Computed values

formula	space group	system	functional	remark	result
BiZnO3	R3	F on O's site, site 9b at 0.03 0.62 0.05, in equilibrium with the phases into which the crystal would decompose	r²SCAN with HSE06 band edges	further charges may be stable	formation energy (charge +1, Fermi level at VBM) -0.47 eV; formation energy (charge -1, Fermi level at VBM) 1.40 eV
melilite-type Ba2ZnGe2O7	-	(110) face, Ba-terminated, with 2 O beneath and, on the other side, GeO-terminated, with 2 O beneath	r²SCAN	-	mean E_surf 0.96 J m⁻²; lowest empty surface level below the bottom of the conduction band 0.36 eV; isotropic part of the mean tensile surface stress -0.2 N/m